First-principles data

Calculations on the (10-10) surface of wurtzite AlAs (space group P63mc) (13.9 Å film) with WC yield a theoretical E$_{g}$ (direct) of 1.564 eV. In experiments on bulk AlAs (F-43m), the smallest direct gap is 3.02 eV.